Simulation summary

Compound  System  Method  Remark  ΔBE(Hf 4f) vs. defect-free bulk [eV]
baddeleyite-type hafnium oxide  S–Mg defect pair (S_O–Mg_Hf), charge +2, on the O site with 3 Hf at 2.04 to 2.14 Å, atom: Hf with 6 O at 2.02 to 2.24 Å and 1 S at 2.64 Å, 2.3 Å from the defect  PBEsol ΔSCF on r2SCAN geometries  such values missed their lab check, which had only other elements; the frozen core may make Hf's shifts 10 to 20% too large  0.42